At the ωB97M-V/SMD//B3LYP-D4 with no outer waters level, aqueous [Ru(C2H3N3)(OH)(H2O)4]²⁺ (octahedral, doublet, ligand bound by 1 ring N, protonated at ring N; ligand, in any protonation state: 1,2,3-triazole) shows a WBI(Ru–N_ring) of 0.47, a Ru-OH bond order (Wiberg) of 0.80, a lowest Ru–OH2 Wiberg bond index of 0.26 and a max. WBI(Ru–OH2) of 0.36. At the ωB97M-V/SMD//B3LYP-D4 with no outer waters level, aqueous [Ru(C6H4N3)(H2O)5]⁺ (octahedral, singlet, ligand bound by 1 ring N; ligand, in any protonation state: benzotriazole) shows a WBI(Ru–N_ring) of 0.54, a lowest Ru–OH2 Wiberg bond index of 0.22 and a max. WBI(Ru–OH2) of 0.29. According to ωB97M-V/SMD//B3LYP-D4 with no outer waters, [Ru(C6H5N3)(OH)(H2O)4]²⁺(aq) (octahedral, doublet, ligand bound by 1 ring N, protonated at ring N; ligand, in any protonation state: benzotriazole) has a WBI(Ru–N_ring) of 0.47, a Ru-OH bond order (Wiberg) of 0.80, a lowest Ru–OH2 Wiberg bond index of 0.27 and a max. WBI(Ru–OH2) of 0.36. According to ωB97M-V/SMD//B3LYP-D4 with no outer waters, Ru(C2H3N3)(H2O)5³⁺ (aq) (octahedral, doublet, ligand bound by 1 ring N, protonated at ring N; ligand, in any protonation state: 1,2,4-triazole) has a WBI(Ru–N_ring) of 0.49, a lowest Ru–OH2 Wiberg bond index of 0.29 and a max. WBI(Ru–OH2) of 0.42.